Computed values

Formula, Space group, System, Functional, Remark, Result
Al2SbAs, "P-4m2, No. 115", "B in an interstitial position (B_i), an ordered alloy", HSE06, a lower state may be missing; this method missed its lab check on levels, ZPL energy for electron capture by the +1 charge state 0.76 eV
"vacancy-compensated La-doped Pca2₁ HfO2, La on 6.25% of cation sites and vacancies on 1.56% of O sites", -, "(111) film at -3% biaxial strain, one quasi-random Hf30La2O63 cell, lowest unconstrained path found for polarization reversal in 32 formula units", HSE06 on r2SCAN+rVV10 geometries, -, theoretical electronic band gap (at the transition state) 4.83 eV
the reaction CH3CH2I* → C2H5* + I* on Mo(110) precovered with 4.5 N(CH3)2 per nm², -, 1.12 nm² cell, RPBE//rev-vdW-DF2, "not checked against measurements; the program warned about an electronic state; the layer rearranges into a higher form than its reference, and a lower one may exist", "reaction energy E_rxn, non-interacting separate adsorbates -0.72 eV"
ZrSiO4, "I4_1/amd, No. 141", "complex of a La substitutional on Zr and the O vacancy (La_Zr–V_O), charge +2, spin 1/2, about C1 symmetry, nucleus: O with 1 Si at 1.65 Å and 2 Zr at 2.12 to 2.88 Å, with the most spin", r2SCAN on HSE06 geometries, the defect's images may have set the spin's place, quadrupolar coupling constant χ of oxygen-17 -8.06 MHz; spin-up minus spin-down electron count in the atom's Voronoi cell 0.508 electrons
amorphous In-Zn oxide (In:Zn = 1:2), -, "O atom (of a hydroxyl; neighbours In at 2.10 Å (which has 6 O), Zn at 2.11 Å (4 O), Zn at 2.43 Å (5 O); H at 0.968 Å; 0.97 Å from the defect) at interstitial H (charge +1; as a hydroxyl; nearest metals Zn at 2.5 Å, In at 2.6 Å, Zn at 2.6 Å, Zn at 2.6 Å and In at 3.0 Å)", r2SCAN, such values missed their lab check; a learned potential made the glass; includes a lasting rearrangement of the glass, ¹⁷O quadrupolar coupling constant C_Q -6.52 MHz; quadrupolar asymmetry parameter ηQ 0.43
In2O3 in the amorphous phase, -, "O atom (bonded to 3 In at 2.10 to 2.11 Å), defect-free, quenched sample 5", HSE06 on r2SCAN geometries, such values missed their lab check; a learned potential made the glass, ¹⁷O quadrupolar coupling constant C_Q 5.12 MHz
B1 MgO, -, "complex of a B substitutional on Mg and a N substitutional on O (B_Mg–N_O), charge 0, Cs symmetry", RPBE at r2SCAN's lattice, -, bond length r(B–N) in the defect centre 1.418 Å
the reaction SiH2I2* → SiHI2* + H* on Si-terminated IrSi(011) (axes b < a < c) precovered with 5.1 F per nm², -, 1.57 nm² cell, harmonic transition-state theory on r2SCAN+rVV10//rev-vdW-DF2, the same calculation in rev-vdW-DF2 missed its lab check on clean surfaces' barriers; it may split as it lands; the saddle is mainly another motion than the bond's breaking, log10 kf(200 °C) in s⁻¹ 11.8; log10 kf(300 °C) in s⁻¹ 11.9; log10 kf(400 °C) in s⁻¹ 12.0
HfS2 (P-3m1) with P on 1.04% of the S sites (3.1×10²⁰ cm⁻³), -, "bulk layered crystal, periodic array of neutral dopants, at the undoped r2SCAN+rVV10 lattice, no spin-orbit coupling", r2SCAN on r2SCAN+rVV10 geometries, not checked against measurements; one dopant per cell can't show mixed charge states, number of free carriers per dopant atom in the host bands 0.00
a-SiO2 with 4.1 F atoms/nm², -, "etch step (*O)2SiF2 + CF2(g) → (*O)SiF2-CF2-*O (CF2 inserting into the Si-O back bond; once the site has reacted with 1 HF), at a site with one Si that starts bonded to F at 1.56, F at 1.57, O at 1.60 and O at 1.60 Å, whose 1.60 Å bond breaks, 1.45 nm² cell", HSE06-D3(BJ)//r2SCAN+rVV10 with a CCSD(T) cluster correction, "r2SCAN+rVV10 missed its lab check on barriers; one patch of a glass that a learned potential made; one site of one small amorphous model; the surface is metastable, as it has a lower form", "activation energy from the adsorbed state 0.93 eV; TS energy relative to isolated reactants 0.71 eV; reverse barrier 1.23 eV; effective activation energy Ea,eff (greatest rise from any state to any later state) 0.93 eV"
dissociation of adsorbed SiH3N(CH3)2 into adsorbed SiH2N(CH3)2 and H on the Si-terminated C54-TiSi2(111) surface precovered with 8.8 CH3/nm², -, 1.36 nm² cell, rev-vdW-DF2, "the barrier may be far too high, as the path may not begin at the reactant's lowest pose; the surface itself rearranges; the layer rearranges into a higher form than its reference, and a lower one may exist; may include a further rebuilding of the surface", "breaking Si-H bond distance at the TS 2.04 Å; imaginary frequency of the transition state (magnitude, rigid slab) 410 cm^-1; q_Bader(ads) at the TS -0.46 e; zero-point energy correction to the forward activation energy -0.04 eV"
"Ru monomer at an A step (square microfacet) on Ru(0001), with Co at every third edge site", -, -, transition-state theory on r2SCAN+rVV10 with PBEsol's prefactor, "this method missed its lab check on barriers; functionals disagree on its spin; the added element's arrangement is assumed; the prefactor is assumed, and may be tenfold off", "kex,down per path (T = 25 °C) 88000 s⁻¹; kex,down per path (T = 100 °C) 3e+06 s⁻¹; kex,down per path (T = 250 °C) 1.6e+08 s⁻¹; kex,down per path (T = 400 °C) 1.5e+09 s⁻¹"
"one Sb interstitial in hydrogenated amorphous silicon carbide, a-SiC:H, at 42% H", -, "charge 0, mean over cells", r2SCAN, the glass is a bond-switching model, "total spin magnetic moment at the top of the migration barrier 1 Bohr magnetons; d_min(Sb–X), X = any atom, migration saddle point 1.90 Å; network deformation energy of the glass in the activated state of the diffusion hop 4.49 eV"
gas-phase dissociative electron attachment e⁻ + Co(CO)(NO)(thf) → Co(CO)(thf)⁻ (as loosely held pieces) + NO, -, thf: tetrahydrofuran, ωB97M-V//ωB97X-D3(BJ), not checked against measurements; the double hybrid and the other functionals disagree; spin-contaminated, thermochemical threshold Eth(0 K) 2.03 eV
β-Si3N4(0001) surface with 6.0 NH2 and 6.0 NH groups per nm², -, "Cl atom (in a molecule with no bond to the surface; bonded to Hf; one of 2 alike) of intact adsorbed HfCp2Cl2, coverage 0.67 per nm²", r2SCAN ΔSCF on r2SCAN+rVV10 geometries, not checked against measurements, core-level Cl 2p3/2 binding-energy shift (relative to Cl bonded to Hf in gaseous HfCp2Cl2) -1.08 eV; initial-state part of the Cl 2p3/2 shift (relative to Cl bonded to Hf in gaseous HfCp2Cl2) -0.41 eV; final-state (screening) part of the Cl 2p3/2 shift (relative to Cl bonded to Hf in gaseous HfCp2Cl2) -0.67 eV
aqueous oxidation of the Si-Si bond of SiH2-SiH2 in the ring SiH2(SiH2)4 (a cluster model of amorphous silicon) by peracetic acid, -, "3 further explicit waters, etchant at 1 mol/L, multistep oxidation", r2SCAN-D4/SMD//B3LYP-D4, this method missed its lab check, "Gibbs free energy of the reactant complex relative to the separated reactants at 25 °C 23.1 kJ/mol; ΔG of the adduct intermediate with respect to the separate reactants at 25 °C 80.8 kJ/mol; G_rel of TS2 (Si–O formation + Si–Si scission + O–O scission + H transfer, 25 °C, zero at isolated reactants) 76.0 kJ/mol; G_rel of the product complex (25 °C, reference: infinitely separated reactants) -453.4 kJ/mol"
"Pd_6 on F-terminated TiN(111), F filling every site of the next N layer", -, "lowest form found, unreacted with the surface", r2SCAN+rVV10, this method missed its lab check; rests on an intact structure that is metastable against reacting with the surface; an idealized termination, Eb = [n E_adatom/slab − E_cluster/slab − (n − 1) E_slab]/n 1.24 eV; detachment energy of one atom to an isolated adatom 1.87 eV; average energy per atom needed to remove all atoms of the cluster from the surface to vacuum as free atoms 2.34 eV; reaction energy for dissociation into adsorbed fragments of 4 and 2 atoms 3.55 eV; reaction energy for dissociation into adsorbed fragments of 3 and 3 atoms 3.76 eV
amorphous Al3O3N, -, "reaction Al-O + H2 → Al-H + H-O of one molecule with one Al-O bond, lowest found in a search over such bonds", rev-vdW-DF2 on r2SCAN+rVV10 geometries, the same calculation in r2SCAN+rVV10 missed its lab check on reaction energies; a learned potential made the glass; the search is unsure in glasses with a metal; the attacked bond doesn't fully break, reaction energy relative to the gas-phase molecule and the pristine glass (negative = exothermic) 0.43 eV
In atom inserted into amorphous Mo2C, -, "relaxed from the largest voids, mean over sites", PBEsol on r2SCAN geometries, the same calculation in r2SCAN missed its lab check; a learned potential made the glass; single hops understate the barrier to diffusion, lowest single-hop migration barrier 2.31 eV; solution energy at the transition state of the lowest-barrier hop (bulk In reference) 4.34 eV
Mg3CdTe4, P-43m, "Ru on Mg's site, an ordered alloy", DD-RSH-CAM, -, "ZPL energy for hole capture by the -1 charge state 2.09 eV; relaxation energy for hole capture in charge state -1 0.17 eV; PL peak position for radiative hole capture by the -1 charge state 1.92 eV; spectral width of the emission at room temperature (h⁺ capture, initial q = -1) 0.22 eV"
amorphous In-Ga-Zn oxide (In:Ga:Zn = 3:2:1), -, "Ga atom (bonded to 5 O; 4.00 Å from the defect) at an O vacancy holding one H (charge -1; as H on metal; the missing O was bonded to 1 In and 2 Ga; nearest metals Ga at 1.8 Å, In at 2.4 Å, Ga at 2.8 Å, In at 3.4 Å and Ga at 3.5 Å)", LAK on r2SCAN geometries, "such values missed their lab check; a learned potential made the glass; it may ionize in a larger cell; metals trap two of the electrons, and in HSE06 such forms are almost never as stable as charge +1", ⁷¹Ga quadrupole coupling C_Q (eQV_zz/h) 13.3 MHz
monoclinic ZrO2, P21/c, "interstitial Zr, net spin 1 μB at charge +3 and 0 μB at charge +2", HSE06, the host also self-traps holes; such energies were too low in their lab check, "vertical luminescence energy for valence-band hole capture, initial defect charge +2 2.88 eV; optical ionization energy (vertical) for hole detrapping from charge +3 4.38 eV"
the gas-phase abstraction SiCl(CH3)3 + Br → SiCl(CH2)(CH3)2 + HBr, -, -, r2SCAN-D4//ωB97X-D3(BJ), -, 298 K reaction enthalpy 42.7 kJ/mol
TaN(001)/amorphous HfO2/TaN(001) with an excess of 4.8 O atoms nm⁻², -, Ta atom (bonded to 2 O at 2.01 to 2.02 Å and 4 N at 2.11 to 2.38 Å; bonded to the added O; in the electrode's outer plane) at interstitial O (1.9 Å into the amorphous HfO2 from the electrode's outer plane) in a stack, r2SCAN, "one small model of the interface; the stack has a lower, rebuilt form; includes a wider rearrangement of the stack", ground-state Bader charge of Ta 2.26 e
a free-standing (010) film of 6 cation layers cut from monoclinic (P21/c) Hf0.5Zr0.5O2, -, "Hf and Zr in alternate planes, with 1 × (3 O replaced by 2 N) on each face per 27 Å² cell", r2SCAN+rVV10, not checked against measurements, surface stress component parallel to the 5.11 Å lattice vector (positive = tensile) -5.45 N/m; surface stress σs perpendicular to the 5.11 Å cell vector (negative if compressive) -2.82 N/m; magnitude of the surface shear stress along the 5.11 Å cell edge 2.93 N/m
"initially bare Si0.5Ge0.5(100), with buckled dimers (p(2×2)), after adsorbing 3.3 H per nm²", -, "removal of one surface atom as SiH4(g), 1.23 nm² cell", HSE06//r2SCAN+rVV10, not checked against measurements; an upper bound; one random arrangement of the alloy, "lowest-energy removal cost among the sites examined, any ligands taken off the surface 4.59 eV"
cyclo[CCHCH2CH2CHCHCHCH] adsorbed on Al/Cu-terminated θ-CuAl2(101), -, -, optB88-vdW//rev-vdW-DF2, the same calculation in rev-vdW-DF2 missed its lab check, formation energy referenced to gas-phase CH4 and H2 8.33 eV
InAs (F-43m) with Hg on 3.12% of the In sites (5.6×10²⁰ cm⁻³), -, "periodic array of neutral dopants, at the undoped r2SCAN+rVV10 lattice, no spin-orbit coupling", LAK on r2SCAN geometries, not checked against measurements, impurity scattering potential for holes (rms matrix element times cell volume) at q = 0.52 Å⁻¹ and 0.24 eV from the valence band edge 87 eV Å³
amorphous In-Ga oxide (In:Ga = 2:1), -, "O atom (neighbours Ga at 1.97 Å (which has 6 O), In at 2.06 Å (5 O), In at 2.22 Å (6 O), Ga at 2.30 Å (5 O); 2.05 Å from the defect) at an O vacancy (charge +2; the missing O was bonded to 2 In and 1 Ga; nearest metals In at 2.2 Å, In at 2.2 Å, Ga at 2.9 Å, In at 3.1 Å and Ga at 3.2 Å)", r2SCAN, "not checked against measurements; a learned potential made the glass; without the cell's charged background, about 0.2 eV higher per unit of positive charge; with the core hole its sign may differ", initial-state O 1s core-level binding energy shift relative to the O average in the defect-free film 0.07 eV; initial-state chemical shift of the O 1s XPS binding energy from the same atom's defect-free value 0.81 eV
amorphous Ga-Zn oxide (Ga:Zn = 1:1), -, "Ga atom (bonded to 4 O; 2.40 Å from the defect) at interstitial H (charge +1; as a hydroxyl; nearest metals Ga at 2.4 Å, Zn at 2.6 Å, Zn at 2.9 Å, Ga at 3.2 Å and Zn at 3.2 Å)", HSE06 on r2SCAN geometries, such values missed their lab check; a learned potential made the glass; includes a lasting rearrangement of the glass, ⁷¹Ga quadrupole coupling C_Q (eQV_zz/h) -16.8 MHz
diamond (C), -, "O substitutional (O_C), net spin 0 μB at charge +2 and 1 μB at charge +1", r2SCAN, one charge would lose its carrier to a band; this method missed its lab check, E(+2/+1) - E_VBM -0.08 eV; E_CBM - E(+2/+1) 4.44 eV
a-InGaZnO (In:Ga:Zn = 1:4:1), -, "O atom (bonded to 2 Ga and 1 Zn at 1.82 to 2.02 Å), defect-free, quenched sample 7", r2SCAN, such values missed their lab check; a learned potential made the glass, ¹⁷O quadrupolar coupling constant C_Q 6.28 MHz; quadrupolar asymmetry parameter ηQ 0.63